DFT-r2SCAN run on MgCdAsO₄F (space group C2/c) finished: ⟨dNN⟩ (Cd site, 7-fold coordination) = 2.442 Å